Simulation summary

r2SCAN+rVV10+SOC gives HfPdSi (P-62m) a near-Fermi-level density of states (DOS, window half-width ≈ 0.2 eV) of 0.357 states/eV per atom.